Simulation summary

Compound	Case	Method	Remark	Result
bare rutile TiO2(110)	ordered monolayer of the sulfonic acid C10H5F17O3S (R-SO3H → RSO3* + H*, R = 1H,1H,2H,2H-perfluorodecyl, H* on a surface anion), 3.49 molecules per nm², 2 per cell	optB88-vdW on rev-vdW-DF2 geometries	this kind of calculation missed its lab check; sensitive to the slab's thickness; such changes were mostly too negative	change in work function on coating (the step in the vacuum level, with no band bending) 1.12 eV
pristine (111) facet of Au	ordered monolayer of the carboxylic acid C13H23F3O2 (R-COOH → RCOO* + ½ H2, R = 12,12,12-trifluorododecyl), areal density 3.92 nm⁻², 2-molecule supercell	BEEF-vdW on rev-vdW-DF2 geometries	this kind of calculation missed its lab check; such changes were mostly too negative; without the herringbone reconstruction	change in work function on coating 0.75 eV